Simulation summary

At the HSE06 on r2SCAN geometries level, an In atom (bonded to 5 O at 2.09 to 2.35 Å) in amorphous InGaZnO4 of low density (5.24 g/cm³) (defect-free, quenched sample 7) (remark: such values missed their lab check, which had only other elements; a learned potential made the glass; the sign means little, as η is near 1) shows a ¹¹⁵In NQCC (C_Q) of -241 MHz.